Computed values

r²SCAN run on double perovskite Ba2ScNbO6 finished: formation energy per atom = -3.42 eV/atom
r²SCAN run on CeB6 (Pm-3m), no spin finished: formation energy per atom = -0.56 eV/atom [experiment: CeB6 (Pm-3m): formation enthalpy -351.6 kJ/mol (298 K)]
r²SCAN+rVV10 run on Ba2BiAt (P6_3/mmc) finished: formation energy per atom = -1.48 eV/atom
GGA-PBE run on LaZnSbO (P4/nmm) finished: formation energy per atom = -1.75 eV/atom